According to PET-OMAD-S (machine-learned potential), AgCuSb (F-43m) has an arithmetic mean of the Voigt and Reuss shear moduli of 20.54 GPa, an E_VRH of 57.09 GPa, a single-crystal elastic constant C11 of 108.1 GPa, a single-crystal elastic constant C12 of 75.31 GPa, a single-crystal elastic constant C44 of 23.89 GPa and a Poisson's ratio (Voigt–Reuss–Hill average) of 0.390.